crystal & method & area-specific resistance (ASR) [fΩ m²] \\
\hline
(11-23) GB in Ru (model 2) & LDA (CP2K, on a learned potential's structure, mesh ang: 28, transmission mesh ang: 130) & 0.6457 \\